Within WC, TaNiB4 (space group Cmmm) is found to have a density of electronic states g(E) within roughly 0.4 eV on either side of the Fermi level of 0.348 states/eV per atom. B7NP6 (space group I-4m2) (-2.4% uniaxial strain along [001]) was studied in r²SCAN, where its computed direct gap Eg,dir equals 0.679 eV. Within HSE06, CsGeSbI6 (space group P312) is found to have a computed direct gap Eg,dir of 3.093 eV. Within r²SCAN, ordered Rb0.5K0.5ZnF3 (space group Fm-3m) is found to have an average electron effective mass of 0.45 m₀.